Relaxed structures from a DFT study of the reaction Ge-H* + WF6 → Ge-F* + WHF5 (ligand's swap with surface hydrogen) on Ge(100)-(2×1), with one H on each dimer atom

They can include metastable forms and reference structures, such as a clean host or a free molecule. Learned potentials proposed many of the starting structures, and made any amorphous part.

A slab (6 F, 56 Ge, 24 H and 1 W atoms), relaxed in r2SCAN+rVV10 with the first 32 atoms held:
87
Lattice="11.3135 0 0 0 11.3135 0 0 0 27.5" pbc="T T F"
H 3.677 0.849 6.007
H 9.331 0.846 6
H 4.808 1.98 6.007
H 10.467 1.982 6
H 0.846 3.674 6
H 6.505 3.677 6.007
H 1.982 4.811 6
H 7.637 4.808 6.007
H 3.674 6.503 6
H 9.334 6.505 6.007
H 4.811 7.639 6
H 10.465 7.637 6.007
H 0.849 9.334 6.007
H 6.503 9.331 6
H 1.98 10.465 6.007
H 7.639 10.467 6
Ge 2.828 0 6.937
Ge 8.485 0 6.937
Ge 0 2.828 6.937
Ge 5.657 2.828 6.937
Ge 2.828 5.657 6.937
Ge 8.485 5.657 6.937
Ge 0 8.485 6.937
Ge 5.657 8.485 6.937
Ge 1.414 1.414 8.352
Ge 7.071 1.414 8.352
Ge 4.243 4.243 8.352
Ge 9.899 4.243 8.352
Ge 1.414 7.071 8.352
Ge 7.071 7.071 8.352
Ge 4.243 9.899 8.352
Ge 9.899 9.899 8.352
Ge 11.29 0.022 9.759
Ge 8.507 2.805 9.758
Ge 2.807 2.851 9.759
Ge 0.022 5.636 9.758
Ge 5.634 5.678 9.759
Ge 2.849 8.463 9.759
Ge 8.463 8.509 9.759
Ge 5.68 11.292 9.759
Ge 4.246 1.415 11.084
Ge 7.07 4.239 11.083
Ge 9.9 7.074 11.083
Ge 1.411 9.898 11.083
Ge 9.896 1.411 11.256
Ge 1.414 4.243 11.253
Ge 4.243 7.071 11.253
Ge 7.074 9.902 11.256
Ge 2.828 0 12.439
Ge 8.485 5.657 12.439
Ge 5.66 2.826 12.451
Ge 11.31 8.488 12.451
Ge 8.485 0 12.727
Ge -0.001 2.827 12.711
Ge 2.828 5.657 12.714
Ge 5.658 8.486 12.711
Ge 1.497 1.331 13.995
Ge 6.989 1.496 14.019
Ge 4.325 4.16 14.003
Ge 9.816 4.326 13.995
Ge 7.154 6.988 13.995
Ge 1.332 7.153 14.003
Ge 9.982 9.817 14.018
Ge 4.159 9.983 13.995
Ge 5.115 0.53 15.263
Ge 3.355 2.298 15.26
Ge 7.955 3.371 15.262
Ge 6.187 5.131 15.26
Ge 10.783 6.184 15.26
Ge 9.015 7.944 15.262
Ge 2.302 9.016 15.26
Ge 0.542 10.783 15.262
F 8.48 11.308 16.641
H 5.457 0.134 16.707
H 2.973 2.674 16.702
H 8.352 3.03 16.706
H 5.812 5.513 16.701
H 11.158 5.802 16.702
H 8.618 8.287 16.706
H 2.683 8.641 16.702
H 0.198 11.178 16.706
W 8.482 0.01 18.495
F 7.185 1.318 18.485
F 9.792 1.306 18.465
F 7.173 10.027 18.49
F 9.778 10.015 18.503
F 8.485 0.026 20.335

A slab (6 F, 56 Ge, 24 H and 1 W atoms), relaxed in r2SCAN+rVV10 with the first 32 atoms held:
87
Lattice="11.3135 0 0 0 11.3135 0 0 0 27.5" pbc="T T F"
H 3.677 0.849 6.007
H 9.331 0.846 6
H 4.808 1.98 6.007
H 10.467 1.982 6
H 0.846 3.674 6
H 6.505 3.677 6.007
H 1.982 4.811 6
H 7.637 4.808 6.007
H 3.674 6.503 6
H 9.334 6.505 6.007
H 4.811 7.639 6
H 10.465 7.637 6.007
H 0.849 9.334 6.007
H 6.503 9.331 6
H 1.98 10.465 6.007
H 7.639 10.467 6
Ge 2.828 0 6.937
Ge 8.485 0 6.937
Ge 0 2.828 6.937
Ge 5.657 2.828 6.937
Ge 2.828 5.657 6.937
Ge 8.485 5.657 6.937
Ge 0 8.485 6.937
Ge 5.657 8.485 6.937
Ge 1.414 1.414 8.352
Ge 7.071 1.414 8.352
Ge 4.243 4.243 8.352
Ge 9.899 4.243 8.352
Ge 1.414 7.071 8.352
Ge 7.071 7.071 8.352
Ge 4.243 9.899 8.352
Ge 9.899 9.899 8.352
Ge 11.292 0.022 9.759
Ge 2.806 2.849 9.759
Ge 8.507 2.807 9.759
Ge 0.021 5.634 9.759
Ge 5.634 5.681 9.759
Ge 2.852 8.463 9.759
Ge 8.461 8.507 9.759
Ge 5.679 11.29 9.759
Ge 4.241 1.41 11.084
Ge 7.071 4.245 11.084
Ge 9.895 7.07 11.084
Ge 1.416 9.9 11.084
Ge 9.899 1.414 11.254
Ge 1.414 4.242 11.254
Ge 4.245 7.074 11.257
Ge 7.067 9.896 11.257
Ge 5.656 2.828 12.44
Ge 11.312 8.485 12.439
Ge 8.481 5.659 12.452
Ge 2.83 11.31 12.452
Ge -0.001 2.828 12.716
Ge 2.829 5.658 12.712
Ge 5.656 8.485 12.729
Ge 8.483 11.312 12.712
Ge 1.496 1.331 14.004
Ge 6.987 1.497 13.996
Ge 4.324 4.158 13.996
Ge 9.816 4.325 14.004
Ge 7.152 6.987 14.02
Ge 1.329 7.154 13.995
Ge 9.981 9.815 13.996
Ge 4.158 9.981 14.02
Ge 5.125 0.541 15.263
Ge 3.358 2.302 15.261
Ge 7.953 3.354 15.262
Ge 6.185 5.113 15.264
Ge 10.786 6.187 15.261
Ge 9.026 7.955 15.264
Ge 2.283 9.013 15.264
Ge 0.524 10.782 15.261
F 5.649 8.479 16.63
H 5.521 0.198 16.706
H 2.982 2.685 16.702
H 8.329 2.972 16.703
H 5.788 5.456 16.707
H 11.17 5.811 16.702
H 8.683 8.352 16.707
H 2.624 8.615 16.707
H 0.142 11.157 16.703
F 4.363 7.173 18.473
F 6.967 7.195 18.485
W 5.654 8.487 18.484
F 4.338 9.777 18.482
F 6.945 9.8 18.457
F 5.659 8.495 20.324

A slab (6 F, 56 Ge, 24 H and 1 W atoms), relaxed in r2SCAN+rVV10 with the first 32 atoms held:
87
Lattice="11.3135 0 0 0 11.3135 0 0 0 27.5" pbc="T T F"
H 3.677 0.848 6.007
H 9.331 0.846 6
H 4.808 1.98 6.007
H 10.467 1.982 6
H 0.846 3.674 6
H 6.505 3.677 6.007
H 1.982 4.811 6
H 7.637 4.808 6.007
H 3.674 6.503 6
H 9.334 6.505 6.007
H 4.811 7.639 6
H 10.465 7.637 6.007
H 0.848 9.334 6.007
H 6.503 9.331 6
H 1.98 10.465 6.007
H 7.639 10.467 6
Ge 2.828 0 6.937
Ge 8.485 0 6.937
Ge 0 2.828 6.937
Ge 5.657 2.828 6.937
Ge 2.828 5.657 6.937
Ge 8.485 5.657 6.937
Ge 0 8.485 6.937
Ge 5.657 8.485 6.937
Ge 1.414 1.414 8.352
Ge 7.071 1.414 8.352
Ge 4.243 4.243 8.352
Ge 9.899 4.243 8.352
Ge 1.414 7.071 8.352
Ge 7.071 7.071 8.352
Ge 4.243 9.899 8.352
Ge 9.899 9.899 8.352
Ge 11.29 0.022 9.759
Ge 8.507 2.805 9.758
Ge 2.807 2.851 9.758
Ge 0.022 5.636 9.759
Ge 5.634 5.678 9.759
Ge 2.849 8.462 9.759
Ge 8.463 8.509 9.759
Ge 5.681 11.291 9.759
Ge 4.246 1.415 11.084
Ge 7.07 4.239 11.084
Ge 9.9 7.074 11.084
Ge 1.411 9.898 11.084
Ge 9.896 1.411 11.257
Ge 1.414 4.243 11.253
Ge 4.242 7.071 11.254
Ge 7.074 9.902 11.257
Ge 2.829 0 12.44
Ge 8.485 5.656 12.44
Ge 5.659 2.826 12.452
Ge 11.31 8.488 12.452
Ge 8.485 0 12.728
Ge 11.312 2.827 12.712
Ge 2.828 5.657 12.715
Ge 5.658 8.486 12.712
Ge 1.497 1.331 13.996
Ge 6.988 1.497 14.02
Ge 4.325 4.16 14.004
Ge 9.816 4.326 13.997
Ge 7.154 6.988 13.996
Ge 1.332 7.153 14.004
Ge 9.982 9.817 14.02
Ge 4.16 9.982 13.997
Ge 5.114 0.53 15.264
Ge 3.354 2.298 15.262
Ge 7.955 3.371 15.264
Ge 6.187 5.131 15.261
Ge 10.783 6.184 15.262
Ge 9.015 7.943 15.263
Ge 2.302 9.016 15.262
Ge 0.542 10.784 15.264
F 8.483 0.003 16.63
H 5.457 0.135 16.708
H 2.972 2.674 16.703
H 8.35 3.028 16.708
H 5.811 5.513 16.703
H 11.158 5.802 16.704
H 8.617 8.285 16.707
H 2.683 8.641 16.703
H 0.2 11.18 16.707
F 7.184 1.301 18.491
F 9.788 1.3 18.468
F 7.182 10.009 18.462
F 9.788 10.007 18.476
W 8.486 11.311 18.484
F 8.491 11.302 20.324

A slab (1 F, 56 Ge and 23 H atoms), relaxed in r2SCAN+rVV10 with the first 32 atoms held:
80
Lattice="11.3135 0 0 0 11.3135 0 0 0 27.5" pbc="T T F"
H 3.677 0.849 6.007
H 9.331 0.846 6
H 4.808 1.98 6.007
H 10.467 1.982 6
H 0.846 3.674 6
H 6.505 3.677 6.007
H 1.982 4.811 6
H 7.637 4.808 6.007
H 3.674 6.503 6
H 9.334 6.505 6.007
H 4.811 7.639 6
H 10.465 7.637 6.007
H 0.849 9.334 6.007
H 6.503 9.331 6
H 1.98 10.465 6.007
H 7.639 10.467 6
Ge 2.828 0 6.937
Ge 8.485 0 6.937
Ge 0 2.828 6.937
Ge 5.657 2.828 6.937
Ge 2.828 5.657 6.937
Ge 8.485 5.657 6.937
Ge 0 8.485 6.937
Ge 5.657 8.485 6.937
Ge 1.414 1.414 8.352
Ge 7.071 1.414 8.352
Ge 4.243 4.243 8.352
Ge 9.899 4.243 8.352
Ge 1.414 7.071 8.352
Ge 7.071 7.071 8.352
Ge 4.243 9.899 8.352
Ge 9.899 9.899 8.352
Ge 11.291 0.021 9.757
Ge 8.507 2.809 9.757
Ge 2.807 2.85 9.758
Ge 0.023 5.634 9.76
Ge 5.635 5.679 9.757
Ge 2.848 8.464 9.756
Ge 8.463 8.507 9.758
Ge 5.679 11.291 9.758
Ge 4.243 1.414 11.083
Ge 7.072 4.244 11.085
Ge 9.9 7.071 11.085
Ge 1.413 9.899 11.085
Ge 9.9 1.417 11.248
Ge 4.24 7.071 11.248
Ge 1.416 4.241 11.256
Ge 7.072 9.898 11.254
Ge 5.658 2.827 12.445
Ge 2.83 11.312 12.445
Ge 8.488 5.657 12.451
Ge 0 8.482 12.451
Ge 8.484 0.009 12.707
Ge 0.002 2.822 12.713
Ge 2.834 5.655 12.713
Ge 5.648 8.487 12.708
Ge 1.501 1.329 14.003
Ge 6.988 1.497 14.003
Ge 4.327 4.155 14.003
Ge 9.82 4.315 14.005
Ge 7.123 6.977 14.001
Ge 1.342 7.151 14.005
Ge 9.994 9.848 14.001
Ge 4.16 9.983 14.004
Ge 9.038 7.932 15.192
Ge 5.129 0.527 15.265
Ge 3.363 2.293 15.262
Ge 7.956 3.355 15.267
Ge 6.185 5.113 15.273
Ge 10.809 6.161 15.264
Ge 2.302 9.015 15.268
Ge 0.544 10.785 15.273
H 5.507 0.149 16.706
H 2.984 2.673 16.703
H 8.335 2.975 16.707
H 5.805 5.497 16.711
H 11.155 5.816 16.721
H 2.682 8.636 16.708
H 0.159 11.166 16.71
F 8.61 8.361 16.845

A molecule (5 F, 1 H and 1 W atoms), relaxed in r2SCAN+rVV10:
7
pbc="F F F"
H 1.058 -0.597 -1.08
W -0.052 0.013 0.035
F -0.703 1.728 0.258
F -0.176 -0.338 1.845
F -0.638 -1.732 -0.027
F 1.577 0.763 0.466
F -1.065 0.161 -1.496
